Calculated properties

r²SCAN+rVV10 run on wurtzite AlN alloyed with Sc at 25% of the cation sites, (0001) film, in-plane biaxial strain -2%, a single quasi-random Al36Sc12N48 configuration finished: Q_Bader(Al), mean = 2.50 e, Q_Bader(Sc), mean = 1.87 e, Q_Bader(N), mean = -2.34 e
r²SCAN+rVV10 run on wurtzite Al0.67Sc0.33N alloyed with Gd at 12.5% of the cation sites, cell and ions relaxed to zero stress, single Al26Sc16Gd6N48 SQS cell finished: Q_Bader(Al), mean = 2.49 e, Q_Bader(Sc), mean = 1.88 e, Q_Bader(Gd), mean = 1.86 e, Q_Bader(N), mean = -2.21 e
r²SCAN+rVV10 run on scandium-doped AlN, hexagonal BN-like polymorph with planarity enforced, 8.33% cation-site doping, in-plane cell vectors of the wurtzite phase's (0001) plane scaled by +1% biaxial strain, one special quasi-random Al44Sc4N48 cell finished: Q_Bader(Al), mean = 2.53 e, Q_Bader(Sc), mean = 1.85 e, Q_Bader(N), mean = -2.47 e
r²SCAN+rVV10 run on zinc and silicon co-doped zinc blende AlN, 16.7 at.% Zn and 16.7 at.% Si on the cation sublattice, cell and ions relaxed to zero stress, single Al32Zn8Si8N48 SQS cell finished: Q_Bader(Al), mean = 2.50 e, Q_Bader(Si), mean = 3.14 e, Q_Bader(Zn), mean = 1.09 e, Q_Bader(N), mean = -2.37 e
r²SCAN+rVV10 run on m-ZrO2 (space group P21/c) with substitutional Al at 3.12% and Ga at 3.12% of cation sites plus charge-compensating vacancies at 1.56% of O sites, cell and ions relaxed to zero stress, single Zr30AlGaO63 SQS cell finished: Q_Bader(Al), mean = 2.60 e, Q_Bader(Zr), mean = 2.68 e, Q_Bader(Ga), mean = 1.97 e, Q_Bader(O), mean = -1.35 e
r²SCAN+rVV10 run on wurtzite AlN with B on 6.25% of the cation sites, stress-free, one quasi-random Al45B3N48 cell finished: Q_Bader(Al), mean = 2.50 e, Q_Bader(B), mean = 2.19 e, Q_Bader(N), mean = -2.48 e
r²SCAN+rVV10 run on wurtzite AlN with Ca on 16.7% of the cation sites and Hf on 16.7% of the cation sites, (0001) film at -3% biaxial strain, one quasi-random Al32Ca8Hf8N48 cell finished: Q_Bader(Al), mean = 2.49 e, Q_Bader(Ca), mean = 1.42 e, Q_Bader(Hf), mean = 2.28 e, Q_Bader(N), mean = -2.28 e
r²SCAN+rVV10 run on wurtzite AlN with La on 4.17% of the cation sites, stress-free, one quasi-random Al46La2N48 cell finished: Q_Bader(Al), mean = 2.50 e, Q_Bader(La), mean = 1.80 e, Q_Bader(N), mean = -2.47 e
r²SCAN+rVV10 run on layered hexagonal (held flat) AlN with Ca on 18.8% of the cation sites and compensating vacancies on 6.25% of the N sites, stress-free, one quasi-random Al39Ca9N45 cell finished: Q_Bader(Al), mean = 2.50 e, Q_Bader(Ca), mean = 1.39 e, Q_Bader(N), mean = -2.44 e
r²SCAN+rVV10 run on wurtzite-structure Al0.75Sc0.25N containing 8.33 at.% magnesium and 8.33 at.% titanium relative to total cations, cell and ions relaxed to zero stress, single Al28Sc12Ti4Mg4N48 SQS cell finished: Q_Bader(Al), mean = 2.49 e, Q_Bader(Ti), mean = 2.04 e, Q_Bader(Sc), mean = 1.89 e, Q_Bader(Mg), mean = 1.70 e, Q_Bader(N), mean = -2.24 e
r²SCAN+rVV10 run on yttrium-doped Al0.75Sc0.25N, hexagonal BN-like polymorph with planarity enforced, 16.7% cation-site doping, in-plane cell vectors of the wurtzite phase's (0001) plane scaled by +3% biaxial strain, one special quasi-random Al28Sc12Y8N48 cell finished: Q_Bader(Al), mean = 2.50 e, Q_Bader(Y), mean = 1.95 e, Q_Bader(Sc), mean = 1.88 e, Q_Bader(N), mean = -2.25 e
r²SCAN+rVV10 run on layered hexagonal (held flat) AlN with Mg on 25% of the cation sites and Ta on 12.5% of the cation sites, clamped to the wurtzite phase's (0001) plane at 0% biaxial strain, one quasi-random Al30Mg12Ta6N48 cell finished: Q_Bader(Al), mean = 2.52 e, Q_Bader(Ta), mean = 2.52 e, Q_Bader(Mg), mean = 1.70 e, Q_Bader(N), mean = -2.31 e